First-principles data

crystal & symmetry & functional & remark & energy relative to the Pm phase [meV per atom] \\
\hline
ordered Si$_{0.5}$Ge$_{0.5}$ & P6$_3$/mmc & DFT-r2SCAN & doubtful: it includes the strain energy of another functional's geometry & 450.7 \\
zinc-blende Si$_{0.5}$Sn$_{0.5}$ & - & PET-OMat-S (machine-learned potential) & - & -23.89 \\
Zr$_2$N$_2$O & Pnma & DFT-PBE & doubtful: it includes the strain energy of another functional's geometry & -25.13 \\
ordered CdSe$_{0.25}$Te$_{0.75}$ & R3m & SevenNet-l3i5 (machine-learned potential) & - & -3.86 \\
wurtzite SiC & - & PET-MAD-S 1.6 (machine-learned potential) & - & -991.6 \\
ordered In$_{0.75}$Ga$_{0.25}$N & P3m1 & GFN1-xTB (tight binding) & - & 14.50 \\
GaAlN2 & P3m1 & DFT-r2SCAN & doubtful: it includes the strain energy of another functional's geometry & 5.05 \\